BaPdHg (space group P63/mmc, hexagonal) by r2SCAN -> magnetization M 0.00 μB/atom
KCaPO4 (space group P3m1, trigonal) by r²SCAN+rVV10 -> magnetization M 0.00 μB/atom
K3VMo3O13·2H2O (space group C2/m) by r2SCAN -> magnetization M 0.00 μB/atom
NiZrS2 (space group P3m1, trigonal) by r2SCAN -> magnetization M 0.00 μB/atom
LaRuSi (space group P4/nmm, tetragonal) by r²SCAN+rVV10 -> magnetization M 0.00 μB/atom
Ba3NiIr (space group R3m, rhombohedral) by r²SCAN+rVV10 -> magnetization M 0.19 μB/atom
perovskite SrSnO3 (space group Pnma, orthorhombic) by r2SCAN -> magnetization M 0.00 μB/atom
MgCdTe2 (space group R3m) by r2SCAN -> magnetization M 0.00 μB/atom
CuNiO3 (space group R-3, rhombohedral) by r2SCAN -> magnetization M 0.20 μB/atom
LaCoAl4 (space group Pmma, orthorhombic) by r2SCAN -> magnetization M 0.00 μB/atom
Sr4Pd9Ag4H2 (space group R-3m) by r2SCAN -> magnetization M 0.00 μB/atom
RbLiO (space group P4/nmm, tetragonal) by HSE06+D3 -> magnetization M 0.00 μB/atom
Li5Cr3O7 (space group P21/m, monoclinic) by r2SCAN -> magnetization M 0.00 μB/atom
TiNbSe4 (space group Cm, monoclinic) by r²SCAN+rVV10 (remark: the magnetic order is undecided) -> magnetization M 0.17 μB/atom
BaPtGe3 (space group I4mm, tetragonal) by PBE -> magnetization M 0.00 μB/atom
Heusler TmCu2In by r2SCAN (remark: 4f moments left out) -> magnetization M 0.00 μB/atom
Heusler Co2VGa by r2SCAN -> magnetization M 0.50 μB/atom; vs lab value: saturation moment per atom = 0.49 μB
Ta2As (space group P4/nmm, tetragonal) by r2SCAN -> magnetization M 0.00 μB/atom
LiPbBr3 (space group R3c, rhombohedral) by r²SCAN+rVV10 -> magnetization M 0.00 μB/atom
BaRh2B2 (space group I4/mmm, tetragonal) by PBE -> magnetization M 0.00 μB/atom
EuMgF4 (space group Cmc21) by r2SCAN (remark: the magnetic order is undecided) -> magnetization M 1.17 μB/atom
Cs2SnBrF5 (space group I4mm, tetragonal) by r²SCAN+rVV10 -> magnetization M 0.00 μB/atom
pyrochlore Y2Ti2O7 by r2SCAN -> magnetization M 0.00 μB/atom
Mo2CBi2 (space group P63/mmc, hexagonal) by r2SCAN -> magnetization M 0.00 μB/atom